Simulation summary

Within HSE06, BaCo2Si2 [I4/mmm, no. 139] is found to have a density of states within about 0.2 eV of the Fermi level of 0.198 states/eV per atom.

Within PBEsol, LuIr [P63/mmc, no. 194] (-2.4% axial strain in the [0001] direction) is found to have a density of states within about 0.2 eV of the Fermi level of 0.949 states/eV per atom, a mean Fermi velocity of 4.126 10⁵ m/s and a uniaxial stress, positive in tension of -3.214 GPa.

Within optB88-vdW, SrPtAl2Si [I4mm, no. 107] is found to have a density of states within about 0.2 eV of the Fermi level of 0.375 states/eV per atom.

InSn2 [Pnnm, no. 58] was studied in HSE06, where its density of states within about 0.2 eV of the Fermi level equals 0.406 states/eV per atom.

CuInPbTe3Se [P1] was studied in optB88-vdW, where its density of states within about 0.2 eV of the Fermi level equals 0.260 states/eV per atom.

Within r2SCAN, CaRh2InSi [I4mm] (at 5 GPa) is found to have a density of states within about 0.2 eV of the Fermi level of 0.394 states/eV per atom.

VP [P63/mmc] (started as wurtzite) was studied in LDA, where its density of states within about 0.2 eV of the Fermi level equals 0.809 states/eV per atom and its mean Fermi velocity equals 2.121 10⁵ m/s.

ordered Ba0.5Ca0.5 [P63/mmc, no. 194] (at the lattice parameters of BaSr) was studied in PBEsol, where its density of states within about 0.2 eV of the Fermi level equals 1.397 states/eV per atom, its mean Fermi velocity equals 2.305 10⁵ m/s, its Drude plasma energy (mean over directions) equals 2.163 eV, its Drude plasma energy (in the basal plane) equals 2.162 eV, its Drude plasma energy (along c) equals 2.164 eV and its resistivity times mean free path, ρλ (mean over directions) equals 31.44 10⁻¹⁶ Ω m².

WCu2 [P6/mmm, no. 191] was studied in PBEsol, where its density of states within about 0.2 eV of the Fermi level equals 0.891 states/eV per atom, its mean Fermi velocity equals 2.727 10⁵ m/s, its Drude plasma energy (mean over directions) equals 4.633 eV, its Drude plasma energy (in the basal plane) equals 3.877 eV, its Drude plasma energy (along c) equals 5.859 eV and its resistivity times mean free path, ρλ (mean over directions) equals 9.357 10⁻¹⁶ Ω m².

Nb2Ru5Ir [Amm2, no. 38] was studied in PBEsol, where its density of states within about 0.2 eV of the Fermi level equals 1.294 states/eV per atom, its shear modulus (Hill average) equals 128.1 GPa, its Young's modulus (Hill average) equals 336.8 GPa, its Poisson's ratio (Hill average) equals 0.314, its longitudinal speed of sound in a polycrystal equals 6.081 km/s and its transverse speed of sound in a polycrystal equals 3.167 km/s.

Within TM, NiAsSe [Pmn21, no. 31] is found to have a density of states within about 0.2 eV of the Fermi level of 0.549 states/eV per atom.

Within rMS-RPBEl, ordered TaW0.5Mo0.5 [P4/mmm, no. 123] is found to have a density of states within about 0.2 eV of the Fermi level of 0.686 states/eV per atom and a mean Fermi velocity of 6.645 10⁵ m/s.

CuAlSn2O6 [R3, no. 146] (at a pressure of 8 GPa) was studied in r2SCAN, where its density of states within about 0.2 eV of the Fermi level equals 0.603 states/eV per atom.

LaLiBi2 [P4/nmm, no. 129] (at the lattice parameters of LaPdBi2) was studied in r²SCAN+SOC, where its density of states within about 0.2 eV of the Fermi level equals 0.304 states/eV per atom.

Within optB88-vdW, Ti2C [P-3m1] is found to have a density of states within about 0.2 eV of the Fermi level of 0.787 states/eV per atom.

ScNi2B2 [C2/c, no. 15] (at the lattice parameters of YNi2B2) was studied in r²SCAN+rVV10, where its density of states within about 0.2 eV of the Fermi level equals 0.469 states/eV per atom.